DFT results

free-standing TiO2(101) thin film (rutile, P42/mnm, 5 cation layers), bare; r2SCAN+rVV10 (remark: not checked against measurements; the k-mesh can miss a band edge); mean IE of the two faces: 6.91 eV; electron affinity averaged over both surfaces: 4.54 eV; calculated band gap Eg (counting any surface states): 2.37 eV
the transition state of the gas-phase ligand exchange MoF6 + SiH(CH3)3 → MoHF5 + SiF(CH3)3, singlet path; ωB97X-D3(BJ); breaking molybdenum–fluorine bond distance: 2.00 Å; Mayer bond order of the breaking Mo–F bond: 0.57; breaking silicon–hydrogen bond distance: 1.67 Å; Mayer bond order of the breaking Si–H bond: 0.34; Mo···H separation in the nascent bond: 1.76 Å; Mayer bond order (MBO) of the Mo–H bond being formed: 0.57
gaseous SiH2MeCl, name: chloro(methyl)silane; CCSD(T)//ωB97X-D3(BJ) (remark: the ion is at best metastable); AEA: -0.61 eV
boron-doped germanium (Fd-3m) with a substitutional dopant concentration of 2.0×10²⁰ cm⁻³ (0.463 at.%), periodic array of neutral dopants, at the undoped r2SCAN lattice, no spin-orbit coupling, conduction band edge taken at L; r2SCAN (remark: not checked against measurements); E_VBM − EF (pristine host, rigid bands, equal hole concentration): 0.153 eV; DOS at the Fermi level in the rigid-band approximation (undoped host, same hole density): 2.1e+21 per eV per cm³
RuCl2(CO)2 adsorbed on Ru(0001); optB88-vdW//rev-vdW-DF2 (remark: the same calculation in rev-vdW-DF2 missed its lab check); formation energy relative to Ru(s), CH4(g), H2O(g), HCl(g) and H2(g): -0.42 eV
clean NiAl(110), C atom (bonded to 3 H and N; C-N 1.48 Å; one of 5 alike) of intact adsorbed Al(NMe2)3, coverage 1.08 per nm²; RPBE ΔSCF on r2SCAN+rVV10 geometries (remark: not checked against measurements); core-level C 1s binding-energy shift (relative to C bonded to 3 H and N in gaseous Al(NMe2)3, after adding the adsorbate-free surface's work function): -0.97 eV
adsorbed layer of phosphorus atoms on the mixed Mo–N termination of beta-Mo2N(001), 1.08 nm² cell; r2SCAN+rVV10//rev-vdW-DF2 (remark: not checked against measurements); ΔEf per adsorbate at 18.5 nm^-2 vs. PH3(g) and H2(g), mean: -0.61 eV
low-density amorphous structure of InGaZnO4 at 4.75 grams per cubic centimetre, Ga atom (with a share of the trapped electrons; neighbours O at 1.77, 1.83 and 1.84 Å; nearest metal Zn at 2.75 Å; 1.71 Å from the defect) at an O vacancy (charge 0; the missing O was bonded to 1 In, 1 Ga and 1 Zn; nearest metals In at 1.6 Å, Ga at 1.7 Å, Zn at 1.8 Å, In at 3.7 Å and Zn at 4.0 Å); HSE06 ΔSCF on r2SCAN geometries (remark: not checked against measurements; a learned potential made the glass); Ga 2p binding energy relative to the average for gallium in the defect-free film: -0.32 eV